{"formula": "tetragonal TaCo2Ni", "sg": "I-4m2, no. 119", "case": "[100], [001] shear strain component = +4.5%", "xc": "WC", "density of states within about 0.2 eV of the Fermi level [states/eV per atom]": 0.880, "mean Fermi velocity [10⁵ m/s]": 2.218, "spin polarisation near the Fermi level [%]": -51.15, "largest spin moment on one atom [μB]": 0.923}
{"formula": "tetragonal LiAlTe2", "sg": "I-42d, no. 122", "case": "with the lattice vectors of LiGaTe2", "xc": "rSCAN", "electron effective mass [electron masses]": 0.38}